Calculated properties

scandium monogermanide (space group P6_3/mmc) | a learned potential, on a structure that the potential relaxed and DFT didn't | V_MLIP (MLIP-relaxed geometry, not DFT-relaxed): 20.82 Å^3/atom | formation energy from a machine-learning potential on its own relaxed structure without DFT relaxation: -0.748 eV atom⁻¹ | ΔE_MLIP vs. competing phases (MLIP-relaxed, not DFT-relaxed): 100 meV/atom
LiMg2Hf9N12 (space group P-3m1), hydrogen interstitial | r2SCAN | Eb of one added H atom: -1.50 eV | ΔV on adding one H atom: 3.2 Å³ | M_tot(host cell + one H atom) − M_tot(host cell): 0.00 Bohr magnetons
Ca3Pb4Se7 (space group R-3m) | r2SCAN+rVV10 | calculated energy gap: 1.43 eV
NiTi2Mo14S31 (space group P1) | r2SCAN | volume per atom: 18.8 Å^3/atom
CaCoSi2 (space group P2_1/m), (111) slab, non-spin-polarized | r2SCAN | surface energy: 1.30 J m⁻²
IrBe3 (space group P6_3/mmc), (0001) slab | r2SCAN | vacuum work function: 5.00 eV
Er3Ni13B2 (space group P6/mmm) | r2SCAN (remark: 4f moments left out; the magnetic order is undecided) | largest atomic magnetic moment: 0.50 Bohr magnetons | μ0M: 0.00 T | abs(P(EF)): 0.00 % | magnetic energy difference ΔE = E_other − EFM (lowest-energy other order): -2 meV per magnetic atom
calcium telluride (space group P6_3/mmc), (20-21) slab | r2SCAN | surface energy: 0.58 J m⁻²
(C6H10N2)Br2 (space group P-1), (10-1) slab | r2SCAN+rVV10 | surface energy: 0.17 J m⁻²
ordered OsGe0.5Si0.5 (space group P2_1), (100) slab | r2SCAN | surface energy: 2.03 J m⁻²
Nb2Si3As (space group Cmcm), (010) surface, slab: large | r2SCAN | Ead of H using r²SCAN: 0.00 eV | r2SCAN-calculated adsorption energy E_ads for CO: -0.53 eV | E_ads(H) − E_ads(CO) (r²SCAN): 0.54 eV
ordered Ba0.75Sr2.25BiBr3 (space group C2) | HSE06 | formation energy per atom: -1.90 eV atom⁻¹
Fe2Ga (space group P6222), (0001) surface | r2SCAN | surface energy: 1.59 J m⁻²
ScTiO3 (space group R-3) | r2SCAN+U | formation energy per atom: -3.51 eV atom⁻¹
In16GeTe7S16 (space group Cmm2) | HSEsol | formation energy per atom: -0.52 eV atom⁻¹
Ti4SiN3 (space group P6_3/mmc) | r2SCAN | theoretical density: 4.99 g/cm^3 | energy above the convex hull of competing phases: 32 meV/atom | cohesive energy: 6.34 eV atom⁻¹ | N(EF): 0.45 per eV per atom
Li3Ti3Ta5Ir8Si8 (space group R3m), (0001) slab | r2SCAN (remark: may be polar) | surface energy: 1.91 J m⁻²
Ta3Au (space group P4mm), (001) slab | r2SCAN | surface energy: 1.73 J m⁻²
ordered MgSn0.5Si0.5P2 (space group Pc) | HSE06 | calculated energy gap: 2.37 eV
indium monotelluride (space group R3m) | r2SCAN | total magnetic moment per atom: 0.00 μB per atom
NiZnAs (space group P4/nmm), (001) slab, non-spin-polarized | r2SCAN | surface energy: 1.00 J m⁻²
AgSbSe (space group Pnma) | HSE06 | calculated energy gap: 0.61 eV
Nb4Fe5Ni2Si (space group C2/m), (100) slab | r2SCAN | surface energy: 2.69 J m⁻²
NaCa6GdF16 (space group P-6m2) | r2SCAN0 | theoretical density: 4.18 g/cm^3 | energy above the convex hull of competing phases: 190 meV/atom